First-principles data

Task: estimate the AM05 result for CsGeCl3 (Pm-3m, No. 221) (on the lattice of CsGeBr3).
Answer: hole effective mass (harmonic mean over directions) 0.165 m_e

Q: What does mBJ give for Ge2ZrTiO6 (I4mm, No. 107)?
A: The hole effective mass (harmonic mean over directions) is 0.706 m_e.